Computed values

1. Rb2LiRuCl6 (P-3m1): r2SCAN+rVV10 E_f -1.7 eV/atom
2. La3Fe2Pd2Ge4 (Immm): DFT (r2SCAN) E_f -0.8 eV/atom
3. BaTiNiP2 (I-4m2): DFT (r2SCAN) E_f -1.2 eV/atom
4. Tl2PbCu(NO2)6 (Fmmm): DFT (r2SCAN) E_f -0.4 eV/atom